Computed values

With DFT (r2SCAN), we obtain for S$_{7}$Y$_{5}$ (C2/m) a lattice parameter a of 12.85 Å, a cell parameter along the b axis of 3.810 Å and a c of 11.61 Å.